With r2SCAN, we obtain for K2NaSbO4 [No. 13] a G of 38 GPa and a Young's modulus of 97 GPa.
With r2SCAN, we obtain for Nb6ZnC3Sb2 [Cmcm] a G of 88 GPa and a Young's modulus of 227 GPa.
Calculations on MnPd2 [No. 62] with r2SCAN yield a G of 61 GPa and a Young's modulus of 161 GPa.
With r2SCAN, we obtain for TaNb5C6 [No. 12] a G of 217 GPa and a Young's modulus of 530 GPa.
With r²SCAN+U, we obtain for Mg2NiMnO4 [No. 123] a G of 107 GPa and a Young's modulus of 266 GPa.
With r²SCAN+rVV10, we obtain for Al3AsS3 [Cmc21] a G of 31 GPa and a Young's modulus of 77 GPa.
Calculations on CoNi4Sb4Te [Cmcm] with r2SCAN yield a G of 54 GPa and a Young's modulus of 140 GPa.
Calculations on AlTiTe3Cl [P-3m1] with r²SCAN+D4 yield a G of 12 GPa and a Young's modulus of 31 GPa.
With r²SCAN+U, we obtain for Al3VO6 [P21/m] a G of 90 GPa and a Young's modulus of 235 GPa.
Calculations on C6H8O2N2S [No. 2] with r²SCAN+rVV10 yield a G of 6 GPa and a Young's modulus of 17 GPa.
With r²SCAN+rVV10, we obtain for Ag2Cd7S8 [No. 119] a G of 13 GPa and a Young's modulus of 36 GPa.
With r²SCAN+rVV10, we obtain for Nb2O2F3 [C2/c] a G of 54 GPa and a Young's modulus of 139 GPa.
Calculations on ScHf2TaC4 [No. 123] with r2SCAN yield a G of 188 GPa and a Young's modulus of 449 GPa.
Calculations on beta-arsenic telluride with r²SCAN+rVV10 yield a G of 23 GPa and a Young's modulus of 55 GPa.
Calculations on Lu3Ti2Pt3 [P63/mcm] with r2SCAN yield a G of 38 GPa and a Young's modulus of 102 GPa.
Calculations on tetragonal bismuth oxybromide with r²SCAN+rVV10 yield a G of 28 GPa and a Young's modulus of 68 GPa.
With r2SCAN, we obtain for Zr8N7 [C2/m] a G of 134 GPa and a Young's modulus of 338 GPa.
With r2SCAN, we obtain for Sc2InGe2 [No. 127] a G of 22 GPa and a Young's modulus of 61 GPa.
With r²SCAN+rVV10, we obtain for RbPt3In5Ga [No. 59] a G of 17 GPa and a Young's modulus of 46 GPa.
Calculations on Zr2CuBi3 [No. 115] with r2SCAN yield a G of 41 GPa and a Young's modulus of 105 GPa.
Calculations on NaPb2BiS4 [No. 10] with r²SCAN+rVV10 yield a G of 33 GPa and a Young's modulus of 83 GPa.
Calculations on Cd2O(O2) [No. 166] with r2SCAN yield a G of 31 GPa and a Young's modulus of 86 GPa.
With r2SCAN, we obtain for Zr2N2Te [No. 164] a G of 72 GPa and a Young's modulus of 186 GPa.
With r2SCAN, we obtain for NaSr4GeSe4 [No. 81] a G of 21 GPa and a Young's modulus of 53 GPa.
With r2SCAN, we obtain for GdLuSiO5 [No. 14] a G of 62 GPa and a Young's modulus of 163 GPa.
With r2SCAN, we obtain for Pt3Sn5Ge [No. 119] a G of 26 GPa and a Young's modulus of 73 GPa.
With r2SCAN, we obtain for Rb2GeBr4 [No. 62] a G of 6 GPa and a Young's modulus of 14 GPa.
Calculations on B3 beryllium telluride with r2SCAN yield a G of 43 GPa and a Young's modulus of 103 GPa.
With r²SCAN+rVV10, we obtain for LaTaC2 [No. 166] a G of 125 GPa and a Young's modulus of 308 GPa.
Calculations on Y6PtCu23Zn6 [No. 156] with PBEsol yield a G of 45 GPa and a Young's modulus of 121 GPa.
Calculations on ZrCu2Ge2 [No. 139] with r2SCAN yield a G of 40 GPa and a Young's modulus of 109 GPa.
With r2SCAN, we obtain for TaIr3PtAu [No. 12] a G of 107 GPa and a Young's modulus of 285 GPa.